First-principles data

r2SCAN meta-GGA gives ScVIr2Sb2 [Pmn21] an electrons per atom (filled shells, Sc 3d) of 1.9, a band centre from the valence band top (filled shells, Sc 3d) of -2.19 eV, an electrons per atom (filled shells, V 3d) of 3.8, a band centre from the valence band top (filled shells, V 3d) of -2.03 eV, an electrons per atom (filled shells, Ir 5d) of 8.1 and a band centre from the valence band top (filled shells, Ir 5d) of -3.22 eV.
r2SCAN meta-GGA gives hexagonal GaNiTi4N2 [P-6m2, no. 187] a shear modulus of 90.9 GPa, a Young's modulus of 234 GPa, a Poisson ratio of 0.29, a density of 5.85 g/cm³, a hydrostatic bulk modulus of 182 GPa and a universal anisotropy index of 0.11.
r2SCAN meta-GGA gives tetragonal Pt2MgLa2 [P4/mbm, no. 127] a states at the Fermi level of 0.68 per eV per atom.
r2SCAN+rVV10 shifted to the HSE06 gap predicts that RaSnF4 [P4/nmm] has a refractive index at 589 nm (across c) of 1.84 and a refractive index at 589 nm (along c) of 1.75.
r2SCAN+rVV10 predicts that defect chalcopyrite In2CdSe4 has a bulk modulus of 34 GPa.
r2SCAN+rVV10 predicts that rhombohedral RhCaSb2 [R3m, no. 160] has an interband ε2 (0.5 eV) of 22, an interband ε2 (0.75 eV) of 14, an interband ε2 (1 eV) of 16, an interband ε2 (1.25 eV) of 20, an interband ε2 (1.5 eV) of 23 and an interband ε2 (2 eV) of 14.
r2SCAN meta-GGA predicts that tetragonal NbIrZnO6 [P4_2nm, no. 102] has an electrons per atom (filled shells, Zn 3d) of 9.9, a band centre from the valence band top (filled shells, Zn 3d) of -5.19 eV, an electrons per atom (filled shells, Ir 5d) of 6.3, a band centre from the valence band top (filled shells, Ir 5d) of -4.32 eV, an electrons per atom (filled shells, Nb 4d) of 2.5 and a band centre from the valence band top (filled shells, Nb 4d) of -4.92 eV.
r2SCAN meta-GGA predicts that CaAu4Al3 [P4/mmm] has a plasma frequency of 6.12 eV, a rms Fermi velocity of 9.07 ×10⁵ m/s, a resistivity times mean free path of 12.6 ×10⁻¹⁶ Ω m², a lowest plasma frequency of 3.67 eV, a highest plasma frequency of 7.03 eV and a resistivity times mean free path along best axis of 9.82 ×10⁻¹⁶ Ω m².